HSE06 gives La5Pb3As (P63/mcm) a theoretical bandgap energy of 0.00 eV.
HSE06 predicts that SrAl2Si2O8 (C2/c) has a theoretical bandgap energy of 6.54 eV.
r²SCAN+rVV10 gives AgCrTe2 (R3m) a theoretical bandgap energy of 0.19 eV.
r²SCAN+rVV10 gives Ac2CdCl8 (C2/m, No. 12) a theoretical bandgap energy of 4.26 eV.
r2SCAN predicts that YSc3C2Te2 (P3m1) has a theoretical bandgap energy of 0.00 eV.
r2SCAN predicts that BaSr2Al9 (R-3m, No. 166) has a theoretical bandgap energy of 0.00 eV.
HSE06 gives Cu9O2(PO4)4(OH)2 (P-1, No. 2) a theoretical bandgap energy of 3.65 eV.
HSE06 predicts that FeC6O2N6H8 (C2/m) has a theoretical bandgap energy of 3.57 eV.